First-principles data

| crystal | space group | case | theory | remark | result |
|---|---|---|---|---|---|
| Al4Ir2NiPt | #99 | neutral Ni_Ir center (8-fold site), periodic cell with 32 atoms | r²SCAN | - | mean outward shift of the defect site's first shell of neighbours -0.050 Å; largest shift of a host atom 0.167 Å |
| Cl2HgO2Pb2 (010) surface | #12 | thickness t = 7.8 Å | GGA-PBEsol | - | electron affinity 3.22 eV |
| PbCd2STe2 | P3m1 | (11-20) surface, 11.7 Å film | r²SCAN | - | ionization energy 5.30 eV |
| Mg7P2Sc7Se12 | #1 | pair in the middle configuration | r²SCAN | - | shortest distance between the two P atoms 4.012 Å |
| Br6Ca2Hg | #12 | - | LDA | - | computed widest gap near the Fermi level 1.800 eV; computed gap between filled and empty levels 1.800 eV |
| ordered IrAsTe0.5Se0.5 | #4 | - | HLE16 | doubtful | mean electronic relative permittivity 20.98; long-wavelength refractive index (mean over directions) 4.580 |
| Pt7Ta | #12 | neutral Ta_Pt center (next to 9 Pt and 3 Ta), periodic cell with 32 atoms | r²SCAN | - | density of states within about 0.4 eV of the Fermi level 0.630 states/eV per atom |
| K2NaNbSe4 (100) surface | #121 | thickness t = 12.0 Å | PET-OMat-S+D3(BJ) (machine-learned potential) | - | surface energy 0.33 J/m2 |